Simulation summary

Task: estimate the r2SCAN ΔSCF on r2SCAN+rVV10 geometries result for a C atom (bonded to 3 H and C) of intact adsorbed EtCOOH on dried amorphous SiO2, with strained, exposed Si and 1.4 free OH per nm² (coverage 0.69 per nm²) (remark: not checked against measurements; one small patch, and a learned potential made the glass; the surface is metastable, as it has a lower form; at best metastable, as a reacted form is lower).
Answer: core-level C 1s binding-energy shift (relative to C bonded to 3 H and C in gaseous EtCOOH) 0.45 eV, initial-state part of the C 1s shift (relative to C bonded to 3 H and C in gaseous EtCOOH) 1.33 eV and final-state (screening) part of the C 1s shift (relative to C bonded to 3 H and C in gaseous EtCOOH) -0.88 eV